* gaseous AlCl2(StBu), name: (tert-butanethiolato)dichloroaluminium: binary-encounter-Bethe (BEB) theory on G0W0 levels//ωB97X-D3(BJ) (remark: this method missed its lab check) maximum total ionisation cross section by electron impact 24.7 Å²
* amorphous phase of In-Ga-Zn-O with 5:1:6 cation stoichiometry, O atom (neighbours Zn at 1.94 Å (which has 3 O), Zn at 1.98 Å (4 O), Zn at 1.98 Å (4 O), In at 2.16 Å (5 O); 3.17 Å from the defect) at an O vacancy (charge +2; the missing O was bonded to 1 In and 2 Zn; nearest metals In at 2.2 Å, Zn at 2.7 Å, Zn at 2.8 Å, Zn at 2.8 Å and Zn at 3.0 Å), 1 eV broadening applied, energy calibrant: measured ZnO peak: r2SCAN with half a core hole (remark: such values missed their lab check; a learned potential made the glass; includes a lasting rearrangement of the glass) rising-edge energy at 0.25 Mb in the O K-edge absorption spectrum 532.01 eV, centroid energy of the O K-edge absorption spectrum between 528 and 548 eV 538.69 eV, photon energy of the 1st of 2 absorption maxima at the oxygen K edge 535.2 eV, position of the 2nd of 2 oxygen K-edge absorption peaks 536.8 eV
* Si (001) (2×1 phase, H-capped elsewhere), band of the rock of SiH3 bonded to Ge (2 modes per cell) at the reacting site after the step Si2H6(g) → SiH3* + SiH3* (at neighbouring atoms of two dimers in one row (bare Si and bare Ge)), A_cell = 2.4 nm²: GGA-PBEsol (remark: not checked against measurements; the product may have lower forms) I_IR per cell (E ⊥ surface) 0.2 km/mol
* aqueous conversion of [MoO3(HPO4)]²⁻ (tetrahedral, singlet, ligand bound by 1 phosphoryl O, protonated at phosphoryl O) to [MoO3(HPO4)(H2O)]²⁻ (octahedral, singlet, ligand bound by 2 phosphoryl O, protonated at phosphoryl O), balanced by liquid water; ligand, in any protonation state: phosphate: LC-ωPBE-D3(BJ)/SMD//B3LYP-D4 with no outer waters (remark: not checked against measurements) standard Gibbs free energy change at 25 °C 23.3 kJ/mol
* Ni2Si (Pnma), Re migration by the vacancy mechanism, on Ni's site, paired with a vacancy of Ni, axes b < a < c: r²SCAN (remark: this method missed its lab check) activation energy for diffusion with a frozen-in vacancy concentration 1.69 eV
* diamond-cubic Ge (Fd-3m), B on Ge's site next to a vacancy of Ge, net spin 1 μB at charge 0 and 0 μB at charge -1: HSE (remark: the spin is unsure; the pair isn't bound at some charges; such energies were too low in their lab check) vertical emission energy for recombination of a conduction band electron with the defect in charge state 0 0.51 eV, E_abs for electron photoemission to the conduction band from q = -1 (vertical) 0.75 eV, E_abs for hole photoemission to the valence band from q = 0 (vertical) 0.28 eV
* amorphous phase of In-Ga-Zn-O with 2:1:3 cation stoichiometry, In atom (bonded to 5 O; 2.58 Å from the defect) at an O vacancy (charge +2; the missing O was bonded to 2 In and 2 Zn; nearest metals Zn at 1.8 Å, In at 2.6 Å, Zn at 2.6 Å, In at 2.7 Å and In at 3.4 Å): r²SCAN (remark: not checked against measurements; a learned potential made the glass; includes a lasting rearrangement of the glass; without the cell's charged background, about 0.2 eV higher per unit of positive charge; with the core hole its sign may differ) initial-state indium 1s core-electron binding energy minus its mean value in the film without defects 0.30 eV, initial-state chemical shift of the In 1s XPS binding energy from the same atom's defect-free value -0.23 eV
* rhodium silicide (RhSi) (Pnma, #62), vacancy-mediated migration of gallium, substitutional on the Si site, paired with a Si vacancy, b < a < c setting, chemical potentials limited by the elemental phases or spontaneous vacancy formation, competing compounds neglected: optB86b-vdW on r2SCAN geometries (remark: the same calculation in r2SCAN missed its lab check; diffusion in real samples may be far faster) activation energy of diffusion with equilibrium vacancies, Rh-rich 2.29 eV, activation energy of diffusion with equilibrium vacancies, Si-rich 3.86 eV
* additional nickel atom in an a-C:H matrix with 36 atomic percent hydrogen, mean over the most stable site of each cell: r2SCAN+rVV10 on r2SCAN geometries (remark: not checked against measurements; the glass is a bond-switching model; charge or spin leaves the guest in some cells; an electronic state is unsure; inside a band) double donor level (+2/+1) above E_v -1.45 eV
* gas-phase dissociation YCl3(NHMe2) → YCl3 + HNMe2: CCSD(T)//ωB97X-D3(BJ) (remark: not checked against measurements) dissociation energy at 0 K 1.76 eV
* ruthenium (Ru) (P6_3/mmc, #194), randomly placed As atoms on Ru sites, 3.1 defects per 100 lattice sites: GGA-PBEsol minimum interatomic distance r_min for As-As pairs 2.88 Å, d_min(As–Ru) 2.53 Å, minimum interatomic distance r_min for Ru-Ru pairs 2.57 Å
* o-hafnium oxide (Pca2_1, #29), C(O), O site, CN = 4 (Hf), d_avg = 2.18 Å, M = 0 μB (q = +4), 1 μB (q = +3), metastable at q = +4: HISS (remark: it has rearranged away from the named sites; such barriers missed their lab check, and real ones can be far lower) Marcus barrier for electron capture in charge state +4 0.83 eV, classical h⁺ capture barrier (CCD curve crossing, q_initial = +3) 0.31 eV, non-radiative hole-capture barrier by Marcus theory, starting from charge state +3 0.24 eV
* product complex of the gas-phase protolysis Ni(CH2CHCH2)Cp + HN(CH3)2 → Ni(N(CH3)2)Cp + CH3CHCH2, spin-zero state: ωB97X-D3(BJ) entropy minus the summed entropies of the isolated reactants, all at 1 bar and 298 K -173.8 J/(mol K), total Hirshfeld charge of the reactant 1 fragment 0.17 e
* Ge (Fd-3m) with Be on 3.12% of the Ge sites (1.4×10²¹ cm⁻³), periodic array of neutral dopants, at the undoped r2SCAN lattice, no spin-orbit coupling, conduction band edge taken at L: TASK on r2SCAN geometries (remark: not checked against measurements) height of the zone-center valley above the bottom of the conduction band in the pure host -0.077 eV, doping-induced shift of the Γ valley relative to the conduction band edge 0.106 eV, CBM-referenced energy of the pristine host's conduction valley at 0.81 of the Γ→X path 0.439 eV, Δ-valley shift with respect to the CB edge due to doping (valley at 0.81 of Γ→X) -0.064 eV
* C-type lanthanum oxide, Br(O): r²SCAN no. of unpaired electrons for defect charge +1 0.0, no. of unpaired electrons for defect charge 0 1
* V_Ge near the HfO2/Ge(001) interface, 1.8 Å deep on the Ge side of interface 1, upper Ge(001)/HfO2, 4-fold Ge-bonded site, Fermi level at the valence-band maximum of Ge, relative to Ge: HSE (remark: one site in one model; includes a wider rearrangement of the stack; not converged with the cell's size; not checked against measurements) defect formation energy in charge state +1 -1.22 eV, defect formation energy in charge state 0 0.80 eV, defect formation energy in charge state -1 0.85 eV, defect formation energy in charge state -2 1.20 eV, defect formation energy in charge state -3 3.28 eV, defect formation energy in charge state -4 4.46 eV